Computed values

DFT-r2SCAN run on rock-salt TiN [Fm-3m] finished: lowest plasma frequency of any direction = 7.86 eV, highest plasma frequency of any direction = 7.86 eV, plasma frequency along a = 7.86 eV, plasma frequency along b = 7.86 eV, plasma frequency along c = 7.86 eV, root-mean-square Fermi velocity = 7.40 10⁵ m/s
r2SCAN, against HSE06's band edges run on ordered CdGeAs0.5P1.5 [C2], Cl_i defect finished: defect's donor level, below the conduction-band bottom = 0.17 eV, defect's acceptor level, above the valence-band top = 1.25 eV, defect's deepest level, from the nearer band edge = 0.17 eV
r2SCAN+rVV10 run on LiGe3AsTe5 [R3m] finished: density = 5.93 g/cm³, energy above competing phases = 43 meV/atom, cohesive energy = 3.12 eV/atom
DFT-r2SCAN run on (010)-oriented Ca3Au3In surface [Cmcm] finished: surface energy = 0.75 J/m2
r2SCAN+rVV10 run on Mg4Hg11CrSe16 [I-42m] (remark: the magnetic order is undecided) finished: largest atomic moment = 3.42 μB, magnetisation = 0.05 T, lead of parallel spins over the best other order = 1 meV per magnetic atom
DFT-r2SCAN run on ordered Ga0.5Al1.5O3 [R-3], Cu_i defect (remark: may include the filling of a band) finished: binding energy of one added Cu atom = -7.91 eV
DFT-HSE06 run on Ba4GeP4 [P-43n] finished: calculated least direct gap = 1.68 eV
DFT-r2SCAN run on (102)-oriented SrPd2Si2 surface [I4/mmm] finished: work function = 3.15 eV
r2SCAN+rVV10 run on Sc3InS [Pnma], (111) surface finished: surface energy = 1.41 J/m2
DFT-r2SCAN run on (100)-oriented Ag2CdGeTe2Se2 surface [C2] (remark: on (100), next to Ag and Se) finished: barrier to splitting gaseous H2 in r2SCAN = 1.636 eV, energy of H2's fragments side by side in r2SCAN = 1.49 eV, transition-state energy for splitting H2 in r2SCAN = 1.64 eV
the study of doping limits (r2SCAN+rVV10, against HSE06's band edges) run on InAsS [Pnma] finished: p-type doping limit above the valence-band top = 0.14 eV
r2SCAN+rVV10 run on Zn2SiSe4 [I-4] finished: density = 4.93 g/cm³, energy above competing phases = 13 meV/atom, cohesive energy = 3.39 eV/atom